When the polar Pca2₁ phase of ZrO2 with 6.25 cat.% Gd and compensating vacancies on 1.56% of O sites (epitaxially strained to the (001) plane of the polar phase at +3% biaxial strain, in its own lowest-energy orientation, single Zr30Gd2O63 SQS) is calculated with r²SCAN+rVV10, the average Bader charge of Gd is 2.22 e, the average Bader charge of Zr is 2.68 e and the average Bader charge of O is -1.35 e.
When tetragonal (P42/nmc) HfO2 with Gd on 6.25% of the cation sites and compensating vacancies on 1.56% of the O sites (clamped to the polar phase's (111) plane at -3% biaxial strain, in its own lowest orientation, one quasi-random Hf30Gd2O63 cell) is calculated with r²SCAN+rVV10 (remark: the tetragonal cell is distorted, and is tetragonal only on average), the average Bader charge of Gd is 2.22 e, the average Bader charge of Hf is 2.72 e and the average Bader charge of O is -1.36 e.
When monoclinic HfO2 of space group P21/c doped with Gd at a 3.12% cation-site fraction and F at a 1.56% anion-site fraction (fully relaxed, single Hf31GdO63F SQS) is calculated with r²SCAN+rVV10, the average Bader charge of Gd is 2.21 e, the average Bader charge of Hf is 2.72 e, the average Bader charge of O is -1.36 e and the average Bader charge of F is -0.80 e.
We ran r²SCAN+rVV10 on monoclinic (P21/c) Hf0.5Zr0.5O2 with Gd on 6.25% of the cation sites and compensating vacancies on 1.56% of the O sites (clamped to the polar phase's (111) plane at +3% biaxial strain, in its own lowest orientation, one quasi-random Hf15Zr15Gd2O63 cell) and found that its average Bader charge of Gd is 2.20 e, its average Bader charge of Hf is 2.72 e, its average Bader charge of Zr is 2.68 e and its average Bader charge of O is -1.35 e.
We ran r²SCAN+rVV10 on the polar Pca2₁ phase of ZrO2 with 6.25 cat.% Gd and compensating vacancies on 1.56% of O sites (fully relaxed, single Zr30Gd2O63 SQS) and found that its average Bader charge of Gd is 2.21 e, its average Bader charge of Zr is 2.69 e and its average Bader charge of O is -1.35 e.
When monoclinic (P21/c) ZrO2 with Gd on 12.5% of the cation sites, Ti on 6.25% of the cation sites and compensating vacancies on 3.12% of the O sites (stress-free, one quasi-random Zr26Gd4Ti2O62 cell) is calculated with r²SCAN+rVV10, the average Bader charge of Gd is 2.20 e, the average Bader charge of Zr is 2.67 e, the average Bader charge of Ti is 2.32 e and the average Bader charge of O is -1.34 e.